Computed values

Compound; Symmetry; Case; Method; Largest local magnetic moment (spin contribution) [Bohr magnetons]
tetragonal HfO₄V(100) surface; P4̄2₁m, No. 113; 9.3 Å film; WC; 1.442
CuPt-ordered In₀.₅Ga₀.₅Sb; -; Ga_Sb× (next to 1 Ga and 3 In), 28-atom cell; HSE06 hybrid DFT; 0.000
rhombohedral LiNaO₆Ta₂; R3, No. 146; Ti_Ta (site 2 of 2), 1 in 8; GGA-PBE; 0.134
C15 Al₂Ce; -; Sn_Al, 1 in 16; GGA-PBEsol; 0.629